Calculated properties

Calculations on Rh grown at 60 ML/s on Rh(100) held at 750 K with GGA-PBE yield a terrace barrier of 0.912 eV and a descent barrier of 1.21 eV.
Calculations on AlIn$_3$P$_2$As$_2$/Ga$_3$InAs$_4$ (anion first, ε = +0.2% in Ga$_3$InAs$_4$) with our DFT code (PBE) (remark: positive if it keeps its carrier in the second material) yield a conduction band offset of 0.396 eV.
Calculations on 3-fold coordinated V$_O$ in polar-phase HfO$_2$ for Δμ(O) = −4 eV with VASP (PBEsol, Makov-Payne) yield a depth of the first electron of 1.85 eV, a relaxation energy of the first electron of 1.01 eV and a binding energy of 0.000 eV.
With HSE06 multiphonon capture (equal parabolas, linear coupling) plus radiative capture, we obtain for Sr paired with O in Al$_4$Ga$_{32}$N$_{36}$ a log10 of the hole capture coefficient of -6.61 cm³/s.
Calculations on perrhenyl fluoride (space group Cmc2$_1$) with HSE yield a computed band gap of 3.58 eV.
With r²SCAN, we obtain for ZrIr4PtAl2 (space group P4/mmm) a density of 15.73 g/cm³, an energy above competing phases of 57 meV/atom, a cohesive energy of 6.80 eV/atom and a states at Fermi level of 0.59 per eV per atom.
Calculations on AsBa$_2$NZn (space group P2$_1$/m) with r2SCAN+rVV10 yield a formation energy of -0.97 eV per atom.
Calculations on Cl$_4$CsKTl$_2$ (space group I4mm) with r²SCAN yield a density of 4.84 g/cm³, an energy above competing phases of 33 meV/atom and a cohesive energy of 3.04 eV/atom.
Calculations on a GaP–InP alloy (47% InP) with magnesium and tellurium doping levels of 10^18.8 and 10^18.65 cm⁻³, respectively, grown at 1000 °C (anion share 0.68, hydrogen pressure 10^−4 bar) and post-annealed at 600 °C with HSE (33% exact exchange) defect energies in mass action yield a log10 of the holes per cm³ of 18.25, a log10 of the solubility per cm³ of 18.92 and a supersaturation of -0.0905 eV.
With VASP (PBE, half hole), we obtain for Cl–Si(O)–NH–Si–SH dimers at +1.2% strain a Si 2p shift of the right atom of 1.07 eV.
With r²SCAN, we obtain for Ba2CuHgO5 (space group P4/mmm) a largest atomic moment of 0.82 μB, a magnetisation of 0.00 T, a size of the spin polarisation at Fermi level of 0.0 % and a lead of parallel spins over the best other order of -32.7 meV per magnetic atom.
Calculations on Ni$_{12}$Sn$_3$Te$_2$ (space group Cmmm) with r²SCAN yield a volume of 13.9 Å³ per atom.